Computed values

Ru(0001) surface with a 1/4 ML p(2×2) oxygen adlayer in hcp hollow sites, surface Ru atom (bonded to O and 9 Ru, and to C and Ru of the adsorbate; 1.1 Å below the adsorbate-free surface's top heavy atom; one of 2 alike) beside reacted RuCpEt(CO)2 (split into C7H5O2Ru (on Ru) and C2H5 (on Ru)), θ = 0.99 nm⁻²
functional: r2SCAN ΔSCF on r2SCAN+rVV10 geometries
remark: its lab check passed, but had no case like this; other products may be lower
core-level Ru 3d5/2 binding energy (from the Fermi level, calibrated to one measured line): 280.18 eV
core-level Ru 3d5/2 binding-energy shift (relative to the substrate's own line): 0.18 eV
initial-state part of the Ru 3d5/2 shift (relative to the substrate's own line): 0.18 eV
final-state (screening) part of the Ru 3d5/2 shift (relative to the substrate's own line): 0.00 eV